DFT results

crystal & symmetry & system & theory & remark & result \\
\hline
RhNi3 & I4/mmm, No. 139 & on the lattice of CoNi3 & r2SCAN & - & lowest zone-center optical phonon frequency (negative if imaginary) 219.2 cm^-1 \\
ordered Hf0.75Zr0.25O2 & P1, No. 1 & - & r²SCAN+D3(BJ) & - & average high-frequency dielectric constant 4.620; n∞ (orientational average) 2.149 \\
Na2Li2SnO4 & C2/m, No. 12 & - & r2SCAN & - & Sn-site bond length averaged over the 6 nearest neighbours 2.108 Å \\
La3ZnIn2 & P4/mmm, No. 123 & +2.25% biaxial strain in the (001) plane, other dimensions held & r2SCAN & - & ⟨dNN⟩ 3.391 Å; shortest Zn–X distance (X in the first shell) 3.305 Å; longest Zn–X distance (X = first-shell neighbor) 3.305 Å \\
VIr2Zn & P4/mmm & - & LDA & doubtful: it includes the strain energy of another functional's geometry & ΔEf -0.4 eV/atom \\
In2S2BrI & Cm, No. 8 & - & SCAN+rVV10 & - & effective mass of electrons 0.24 mₑ \\
L21 GdPd2In & - & - & WC & - & DOS near EF (about ±0.2 eV) 0.559 states/eV per atom; avg. Fermi velocity vF 6.262 10⁵ m/s; spin polarisation of the electronic states near the Fermi level -1.08 %; max. atomic spin moment ms 6.987 μB \\
Li2BiAsO6 & C2, No. 5 & - & PBEsol & - & average volume per atom 11 A^3/atom \\